Formula	Space group	System	Theory	Remark	Result
CaPtAl2	R3m	-	LDA+SOC	-	calculated energy band gap 0.00 eV
HfV3C4	R-3m	Va_V (q = 0) (site 1 of 2), 32-atom supercell, elemental reference states	r2SCAN	-	defect formation energy 5.98 eV
Cd6S5Se	Pmmm	I_S (site 3 of 3), 1 out of 20	SG4	doubtful: it includes the strain energy of another functional's geometry	energy of substitution 0.19 eV
RuN2	Pnnm	-	OFR2	-	density of states N(E) averaged over approximately E_F ± 0.4 eV 0.482 states/eV per atom
Mg3Ga2Si3N8	P-4	Va_Ga (q = 0) (site 1 of 2), 32-atom supercell, elemental reference states	PET-OMat-S (machine-learned potential)	-	defect formation energy 7.30 eV
Ni2Cu4SnSb7	Pm	-	r2SCAN	doubtful: it includes the strain energy of another functional's geometry	ΔE_f 0.04 eV atom⁻¹
ScAuIn	P-6m2	-	PBEsol	-	calculated energy band gap 0.00 eV
BaSe3	Cmcm	(001) surface plane, film thickness 11.7 Å	HSE06	-	average nearest-neighbour interatomic distance 2.585 Å; distance between the top and bottom atomic planes of the slab 9.916 Å; smallest interatomic separation 2.357 Å